{"formula": "BaCaMg₄P₄ (barium calcium magnesium phosphide)", "sg": "#67", "xc": "DFT-r2SCAN", "hole mass (harmonic mean over directions) [m_e]": 0.537}